atomic N/MgO(100), clean surface, coverage 0.71 per nm²
functional: rev-vdW-DF2//r2SCAN+rVV10
remark: not checked against measurements
adsorption energy (negative if bound): -1.19 eV
adsorption energy (against half a free N2 molecule): 3.97 eV

the gas-phase dissociative electron attachment e⁻ + C2F2 → CF⁻ + CF, parent molecule: difluoroacetylene
functional: CCSD(T)//ωB97X-D3(BJ)
remark: not checked against measurements
thermochemical threshold energy at 0 K: 4.43 eV

borophosphosilicate glass (BPSG) with 3 B and 2 P atoms per 14 Si atoms (Si28B6P4O75 cell), reaction Si-O + HF → Si-F + H-O of one molecule with one Si-O bond, at one 1.63 Å bond picked for a low transition state, with the attacked Si bonded to 4 O, and the leaving O to 2 Si at an angle of 126° to the bond
functional: r2SCAN+rVV10
remark: the glass is a bond-switching model
zero-point correction to the energy of the molecule beside the bond before it reacts (relative to the free gas and the empty glass): 0.07 eV
zero-point correction to the reaction energy (from the free gas and the empty glass): 0.10 eV

amorphous SiO2 surface bearing 4.1 OH groups per nm², reaction O-H* + RuO4 → O-RuO3(OH)* at a full inhibitor layer of butanoic acid (bound by nPrCOOH + OH* → C4H7O2* + H2O; 3.4 per nm²), less one molecule per cell,, 1.45 nm² cell
functional: optB88-vdW//r2SCAN+rVV10
remark: not checked against measurements; one patch of a glass that a learned potential made; the slab has a lower form
transition-state energy (relative to the separated reactants): 0.64 eV
activation barrier (from the adsorbed state): 1.22 eV
shift of the transition-state energy by the inhibitor (inhibited less uninhibited surface, each at its best site): 0.11 eV
reaction energy (from the separated reactants to the adsorbed products): 0.58 eV

Re on free-standing divacancy graphene
functional: rev-vdW-DF2 on r2SCAN+rVV10 geometries
remark: the same calculation in r2SCAN+rVV10 missed its lab check
energy relative to an adatom on the pristine sheet (at its deepest site): -7.97 eV
energy relative to an adatom on the pristine sheet (at the transition state for passing through): -6.34 eV

aqueous species ZrF7³⁻, capped octahedral, singlet
functional: ωB97M-V/SMD//B3LYP-D4 with no outer waters
lowest Wiberg bond order from Zr to F: 0.48
highest Wiberg bond order from Zr to F: 0.52

the gas-phase ion-pair formation e⁻ + GaH(OH) → GaH⁺ + OH⁻ + e⁻
functional: ωB97M-V//ωB97X-D3(BJ)
remark: not checked against measurements
thermochemical threshold energy at 0 K: 9.59 eV

polar orthorhombic Hf0.5Zr0.5O2 (space group 29) with cation-site Sc at 12.5% and compensating O vacancies on 3.12% of the O sublattice, (001) film at -2% biaxial strain, one quasi-random Hf14Zr14Sc4O62 cell, single domain, axis 1 the long one and 3 along the polarization as counted from fluorite
functional: r2SCAN+rVV10
remark: the polar phase is strongly distorted
clamped-ion elastic constant C33: 480 GPa

amorphous ternary oxide containing indium and gallium in a mole ratio of 1 to 5, Ga atom (neighbours O at 1.90, 1.92 and 1.92 Å; nearest metal Ga at 3.11 Å; 1.74 Å from the defect) with the most spin in its sphere at an O vacancy (charge +1; the missing O was bonded to 3 Ga; nearest metals Ga at 1.7 Å, Ga at 2.7 Å, Ga at 2.7 Å, Ga at 3.2 Å and Ga at 3.3 Å)
functional: LAK on r2SCAN geometries
remark: a learned potential made the glass; this form is never the stable one in HSE06
net s spin on the atom (in its PAW sphere): 0.206 electrons
net p spin on the atom (in its PAW sphere): 0.113 electrons
net d spin on the atom (in its PAW sphere): 0.000 electrons

tetragonal (P42/nmc) Hf0.5Zr0.5O2 with Y on 3.12% of the cation sites, Sc on 3.12% of the cation sites and compensating vacancies on 1.56% of the O sites, stress-free, one quasi-random Hf15Zr15YScO63 cell
functional: r2SCAN+rVV10
remark: this method missed its lab check
energy relative to the polar Pca21 phase: 24.6 meV per formula unit

gaseous GeMe2(SiH3), name: dimethyl(silyl)germanium
functional: binary-encounter-Bethe (BEB) theory on Hartree-Fock orbitals with an ωB97M-V threshold
remark: not checked against measurements
total electron-impact ionization cross section at 8 eV: 0.158 Å²
total electron-impact ionization cross section at 10 eV: 0.596 Å²
total electron-impact ionization cross section at 12 eV: 1.28 Å²
total electron-impact ionization cross section at 15 eV: 2.84 Å²
total electron-impact ionization cross section at 20 eV: 6.29 Å²
total electron-impact ionization cross section at 30 eV: 10.9 Å²

β-Si3N4, N interstitial, charge 0, spin 1/2, about Cs symmetry, nucleus: N with 1 N at 1.31 Å and 2 Si at 1.68 to 1.83 Å, part of the defect and with the most spin
functional: r2SCAN on HSE06 geometries
quadrupole coupling eQVzz/h of ¹⁴N: -3.70 MHz
net spin on the atom (in its Voronoi cell): 0.453 electrons

tetragonal P42/nmc ZrO2 with Er substituting 18.8% of the cation sites and charge-compensating vacancies on 4.69% of the O sites, stress-free, one quasi-random Zr26Er6O61 cell
functional: DFT-r2SCAN
remark: the same calculation in r2SCAN+rVV10 missed its lab check; the polar phase is strongly distorted; a more distorted form of the stress-free polar phase is lower; the tetragonal cell has distorted in this method; nearer to cubic than to tetragonal
energy relative to the polar Pca21 phase: -64.7 meV per formula unit

polar orthorhombic Hf0.5Zr0.5O2 (space group 29) with a cation-site Te fraction of 12.5%, stress-free, one quasi-random Hf14Zr14Te4O64 cell, lowest unconstrained path found for polarization reversal in 32 formula units
functional: DFT-r2SCAN
remark: not checked against measurements
switching barrier: 57.6 meV per formula unit

Nb3Ru5B2 in P4/mbm, r2SCAN structure
functional: DFT-PBEsol
product ρλ of resistivity and mean free path (constant mean free path, along a): 82.5 ×10⁻¹⁶ Ω m²
product ρλ of resistivity and mean free path (constant mean free path, along c): 13.6 ×10⁻¹⁶ Ω m²
product ρλ of resistivity and mean free path (constant mean free path, from the conductivity's mean over directions): 30.7 ×10⁻¹⁶ Ω m²

gaseous ClF, name: chlorine monofluoride
functional: ωB97M-V without VV10//ωB97X-D3(BJ)
remark: not checked against measurements
mean static electronic polarizability: 2.74 Å³

SiH4* dissociation to SiH3* and H* on the Co/Si-terminated CoSi(100) surface at a preadsorbed Co coverage of 20.5 nm⁻², 1.17 nm² cell
functional: harmonic transition-state theory on optB88-vdW//rev-vdW-DF2
remark: the same calculation in rev-vdW-DF2 missed its lab check on clean surfaces' barriers; an adsorbed state may be short-lived; the barrier may be too low, as DFT didn't follow the whole path
log10 of the backward rate constant in s⁻¹ (300 °C, per site at unit coverages): 4.9

ZrHg3 in Pm-3m, r2SCAN structure
functional: LAK + Boltzmann transport with a constant relaxation time
remark: the same calculation in r2SCAN missed its lab check on Hall coefficients for a constant mean free path; the lattice has imaginary phonons at 295 K in one or more functionals; the mean Hall coefficient's sign depends on the scattering that is assumed
ordinary weak-field Hall coefficient at 295 K (negative if electron-like): -2.53 ×10⁻¹⁰ m³/C

gaseous (tert-butylimido)tris(diethylamido)tantalum (Ta(NtBu)(NEt2)3), Ta atom (bonded to 4 N), isolated molecule
functional: r2SCAN ΔSCF on r2SCAN+rVV10 geometries
remark: its lab check passed, but lacked some of these elements; less sure for a transition metal in a compound
core-level Ta 4f7/2 binding-energy shift (relative to Ta bonded to 5 Cl in gaseous TaCl5): -5.01 eV
initial-state part of the Ta 4f7/2 shift (relative to Ta bonded to 5 Cl in gaseous TaCl5): -4.73 eV
final-state (screening) part of the Ta 4f7/2 shift (relative to Ta bonded to 5 Cl in gaseous TaCl5): -0.28 eV

V_O–N complex near the a-HfO2/a-In2O3 interface, 1.0 Å into the amorphous HfO2 from interface 1
functional: DFT-r2SCAN
remark: one site in one model; one charge is only metastable; includes a wider rearrangement of the stack; the same calculation in HSE06 missed its lab check
transition level above valence band of amorphous In2O3 (+2/+1): 1.29 eV

LiPdIn2 in Fm-3m, r2SCAN structure
functional: LAK
ballistic conductance per area (across the (001) plane): 0.580 ×10¹⁵ S/m²
ballistic conductance per area (across the (110) plane): 0.591 ×10¹⁵ S/m²
ballistic conductance per area (across the (111) plane): 0.621 ×10¹⁵ S/m²

an adlayer of NO on Ni(111), 0.85 nm² cell
functional: rev-vdW-DF2
remark: not checked against measurements
mean adsorption energy per adsorbate (negative if bound) (1.2 per nm²): -2.66 eV
mean adsorption energy per adsorbate (negative if bound) (4.7 per nm²): -2.65 eV
mean adsorption energy per adsorbate (negative if bound) (7.1 per nm²): -2.62 eV
mean adsorption energy per adsorbate (negative if bound) (9.4 per nm²): -2.59 eV
mean adsorption energy per adsorbate (negative if bound) (11.8 per nm²): -2.38 eV
mean adsorption energy per adsorbate (negative if bound) (13.0 per nm²): -2.25 eV

Ti_W at the (114)[1-10] symmetric tilt grain boundary in C11b WSi2, one solute atom per 0.82 nm²
functional: DFT-PBEsol
remark: not checked against measurements
Rice-Wang change in the work of separation per solute atom (negative if embrittling) (solute at its most stable site on either fracture surface): -0.26 eV

tetragonal P42/nmc HfO2 with Sc substituting 12.5% of the cation sites and charge-compensating vacancies on 3.12% of the O sites, clamped to the polar phase's (111) plane at 0% biaxial strain, in its own lowest orientation, one quasi-random Hf28Sc4O62 cell
functional: DFT (LDA)
remark: not checked against measurements; the tetragonal cell is distorted, and is tetragonal only on average
shortest edge of the pseudocubic cell: 5.018 Å
middle edge of the pseudocubic cell: 5.020 Å
longest edge of the pseudocubic cell: 5.085 Å

polar orthorhombic (Pca21) ZrO2 with Sn on 6.25% of the cation sites and uncompensated vacancies on 3.12% of the O sites, stress-free, one quasi-random Zr30Sn2O62 cell, uniform polarization reversal with oxygen crossing the cation planes, through Pbcm
functional: r2SCAN+rVV10
remark: this method missed its lab check; real films switch at far lower fields
intrinsic coercive field from the path's steepest slope (forward): 11.7 MV/cm
intrinsic coercive field from the path's steepest slope (backward): 11.7 MV/cm

clean Si(001)-2×1, strained by +1.5% in its plane, reaction SiH3CH3(g) → SiH2CH3* + H* (dissociative adsorption) at the two atoms of one dimer (bare Si and bare Si), 2.44 nm² cell
functional: HSE06-D3(BJ)//r2SCAN+rVV10
remark: not checked against measurements
adsorption energy before reaction (negative if bound): -0.67 eV
reaction energy (from the separated reactants to the product): -2.44 eV

wurtzite AlN, Na incorporated on the Al sublattice, charge -2, no free-carrier scattering, 1e20 defects/cm³
functional: PBEsol (partly with r2SCAN force constants) + T-matrix and Boltzmann transport
remark: the same calculation in r2SCAN missed its lab check on dopants that give free carriers; the defect's scattering is probably a little low
lattice thermal conductivity at 300 K (perpendicular to c): 163 W/(m K)
lattice thermal conductivity at 300 K (along c): 150 W/(m K)

Y2Au2In in P4/mbm, r2SCAN structure
functional: r2SCAN + Boltzmann transport with a constant mean free path
remark: not checked against measurements
transverse orbital magnetoresistance Δρ/ρ (averaged over three axes, with field times mean free path at 100 T nm): 3.1 %
transverse orbital magnetoresistance Δρ/ρ (averaged over three axes, with field times mean free path at 1000 T nm): 57 %
longitudinal orbital magnetoresistance Δρ/ρ (averaged over three axes, with field times mean free path at 100 T nm): 1.9 %
longitudinal orbital magnetoresistance Δρ/ρ (averaged over three axes, with field times mean free path at 1000 T nm): 20 %

InGaZnO4 in P2/m, Si on Ga's site next to a vacancy of O, Ga and Zn ordered in rows, charge +1, on the O site with 2 Ga at 1.88 to 2.15 Å and 2 Zn at 1.97 Å, atom: Si with 4 O at 1.63 to 1.66 Å, part of the defect
functional: DFT-r2SCAN
remark: the vacancy's electrons may be shared out unevenly
Bader charge of Si (ground state): 3.20 e

gas-phase dissociation GaMeEt → GaEt + CH3
functional: CCSD(T)//ωB97X-D3(BJ)
remark: not checked against measurements
bond dissociation energy at 0 K: 1.41 eV

amorphous MoO3 with 4.1 OH per nm² (a model of molybdenum's native oxide), reaction Hf(OtBu)4 → HfC16H36O4(H)* (in which the surface's O-H bond parts, with what it took from the surface in brackets; Hf(OtBu)4 = tetrakis(tert-butoxo)hafnium), 1.46 nm² cell
functional: r2SCAN+rVV10
remark: not checked against measurements; one patch of a glass that a learned potential made
reaction energy (from the separated reactants to the adsorbed products, with the surface annealed): -2.27 eV

clean CoSi2(111) with the surface stacking sequence Si/Co/Si, F atom (in F3S; bonded to S; one of 3 alike) of reacted SF6 (split into F3S (on Co) and 3 × F (on Si)), coverage 0.91 per nm²
functional: PBEsol ΔSCF on r2SCAN+rVV10 geometries
remark: not checked against measurements; other products may be lower
core-level F 1s binding-energy shift (relative to F bonded to S in gaseous SF6, after adding the adsorbate-free surface's work function): -3.23 eV